Computed values

Calculations on TS3 for Ta–O bond cleavage in TaO(OH)2-OTaO(OH)2 (Ta2O5 cluster model) by aqueous HF2⁻ (3 further explicit waters, etchant at 1 mol/L, a path on which the metal first binds the new group; at this point: Ta-F forms) with ωB97M-V/SMD//B3LYP-D4 yield a WBI(Ta–O_leaving) of 0.75, a net atomic charge of the tantalum centre from intrinsic atomic orbitals of 1.97 e, a charge of the departing O atom in the intrinsic atomic orbital basis of -0.81 e and a Wiberg bond order of the Ta–F bond being formed of 0.04.